DFT results

A defect pair of substitutional B on the Ga site and a Ga-on-As antisite in cubic gallium monoarsenide (charge -1, spin 1/2, about Cs symmetry, nucleus: As with 4 Ga at 2.46 Å, 8.01 Å from the atom with the most spin, mean of 2 alike) was studied in PBEsol on HSE06 geometries, where its Voronoi spin population of the atom equals 0.023 electrons. Pd on Al's site in AlSb in F-43m was studied in DD-RSH-CAM, where its highest stable charge state equals 1 e. the reaction SiH3CH3* → SiH2CH3* + H* on Si-terminated MnP-type RhSi(011) (axes b < a < c) precovered with 4.4 PF3 per nm² (1.58 nm² cell) was studied in harmonic transition-state theory on RPBE//rev-vdW-DF2, where its log₁₀(k_−1/s⁻¹), reverse step, per site with θ = 1 for each reacting adsorbate, T = 300 °C equals 10.6. the ligand redistribution VOCl3(g) + AlI3(g) → VOCl2I(g) + AlClI2(g) was studied in PBE0-D3(BJ)//ωB97X-D3(BJ) (remark: not checked against measurements), where its ΔHr(T = 298 K) equals -7.3 kJ mol⁻¹. An In atom (bonded to 4 O and 1 H; to 5 O without the defect; 1.99 Å from the defect) at an O vacancy holding one H (charge +1; as H on metal; the missing O was bonded to 2 In and 2 Zn; nearest metals Zn at 1.9 Å, In at 2.1 Å, In at 2.2 Å, Zn at 2.3 Å and Zn at 3.0 Å) in amorphous In-Zn oxide (In:Zn = 1:1) was studied in DFT (r2SCAN) (remark: not checked against measurements; a learned potential made the glass; without the cell's charged background, about 0.2 eV higher per unit of positive charge; with the core hole its sign may differ), where its initial-state In 1s core-level binding energy shift relative to the In average in the defect-free film equals 0.21 eV and its In 1s binding energy shift without final-state effects, relative to the same atom in the absence of the defect equals 0.45 eV. Within harmonic transition-state theory on rev-vdW-DF2, the surface reaction CCHCHO(ads) + O(ads) → CCHCO(ads) + OH(ads) on Pt(111) (remark: this method missed its lab check on barriers) is found to have a log₁₀(k1/s⁻¹), forward step, per site with θ = 1 for each adsorbed reactant, T = 200 °C of 0.2, a log₁₀(k1/s⁻¹), forward step, per site with θ = 1 for each adsorbed reactant, T = 300 °C of 2.6, a log₁₀(k1/s⁻¹), forward step, per site with θ = 1 for each adsorbed reactant, T = 400 °C of 4.2 and a log₁₀(k_−1/s⁻¹), reverse step, per site with θ = 1 for each reacting adsorbate, T = 300 °C of -0.9. Substitutional Ni on the Y site in cubic yttrium(III) oxide in Ia-3, no. 206 (charge -1, spin 1, on the Y site with 6 O at a mean 2.28 Å, about S6 symmetry, nucleus: Y with 6 O at 2.22 to 2.36 Å, 3.97 Å from the atom with the most spin, mean of 6 alike) was studied in r²SCAN on HSE06 geometries, where its Voronoi spin population of the atom equals 0.002 electrons. Within r²SCAN+rVV10, the band of the Mo-O stretch of O bonded to Mo (one mode per cell) at the reacting site before the step MoO2Cl* → MoO2* + Cl* (earlier: MoO2Cl2 dissociates at its bond to Cl) on bare Ge(100), with buckled dimers (p(2×2)) (1.3 nm² cell) is found to have a mean bond length ⟨r⟩ of the stretching bonds of 1.680 Å and an interatomic force constant along the bond axis, from the Cartesian Hessian of 48.1 eV/Å². Within RPBE//r²SCAN+rVV10, 4H-SiC(000-1) (top C atoms each bonded to one H) after replacing 9.2 H/nm² with Br (0.98 nm² cell) (remark: a rebuilt layer, which a real surface needn't reach; on the hexagonally stacked one of this polytype's two terraces; r2SCAN+rVV10 missed its lab check on level shifts) is found to have a vacuum potential energy step change from the unmodified surface, relative to the deep-slab potential of 2.24 eV. Within r²SCAN+rVV10, polar orthorhombic (Pca21) Hf0.5Zr0.5O2 with Er on 6.25% of the cation sites and compensating vacancies on 1.56% of the O sites ((111) film at -2% biaxial strain, one quasi-random Hf15Zr15Er2O63 cell, uniform polarization reversal with the polar and spacer layers swapping roles) is found to have a mean distance moved by the anions relative to the cations of 0.565 Å and an average effective charge carried by an anion during switching of -1.97 e. the gas-phase dissociative ionization e⁻ + CrO2H(NMe2) → CrO2(NMe2) + H⁺ + 2 e⁻ was studied in r²SCAN-D4//ωB97X-D3(BJ) (remark: not checked against measurements; the double hybrid and the other functionals disagree), where its minimum energy thermochemically required for the reaction at 0 K equals 16.10 eV. anatase TiO2(001) fluorinated with 4.7 terminal F nm⁻², plus 1.6 HF nm⁻² adsorbed (1.28 nm² cell) was studied in HSE06//r²SCAN+rVV10 (remark: a rebuilt layer, which a real surface needn't reach), where its vacuum potential energy step change from the unmodified surface, relative to the deep-slab potential equals -0.55 eV. C_i diffusion in RuTi in Pm-3m, no. 221 was studied in RPBE on rescaled r²SCAN geometries (remark: not checked against measurements), where its migration energy for three-dimensional diffusion excluding zero-point energy equals 1.72 eV and its Em for 3D diffusion (incl. r2SCAN ZPE) equals 1.68 eV. Within LAK on r²SCAN geometries, an O atom (bonded to 1 In, 1 Ga and 1 Zn; 2.63 Å from the defect) at an O vacancy with one H 4.1 Å away (charge -1; as H on metal; the missing O was bonded to 2 Ga and 1 Zn; the metals nearest to the vacant site are In at 2.0 Å, In at 2.1 Å, In at 2.4 Å, Ga at 2.8 Å and Ga at 3.5 Å) in amorphous InGaZnO4 (remark: such values missed their lab check; a learned potential made the glass; it may ionize in a larger cell; metals trap two of the electrons, and in HSE06 such forms are almost never as stable as charge +1) is found to have a ¹⁷O quadrupolar coupling constant C_Q of 5.27 MHz. diffusion of the interstitial C along the coincidence interface of NiAl(110) with Ru(0001) (matched at 8:15 surface cells, rotated by 30°, Ru strained by -0.2% and -2.2%) was studied in DFT (PBEsol) (remark: the same calculation in r2SCAN missed its lab check; an idealized interface), where its barrier height for diffusive migration along [001] equals 1.95 eV, its barrier height for diffusive migration along [1-10] equals 1.34 eV, its lowest-direction migration energy relative to bulk equals 0.92 eV and its migration barrier in the easiest direction minus the bulk's, plus the segregation energy equals -1.49 eV. An O atom (bonded to 2 In and 1 Zn; 2.72 Å from the defect) at an O vacancy holding two H (charge 0; as two H on metals; the missing O was bonded to 2 In, 1 Ga and 1 Zn; nearest metals In at 2.0 Å, In at 2.2 Å, Ga at 2.3 Å, Zn at 2.8 Å and Ga at 3.3 Å) in amorphous In-Ga-Zn oxide (In:Ga:Zn = 3:1:2) was studied in HSE06 on r²SCAN geometries (remark: such values missed their lab check; a learned potential made the glass; includes a lasting rearrangement of the glass), where its ¹⁷O quadrupolar coupling constant C_Q equals 5.05 MHz.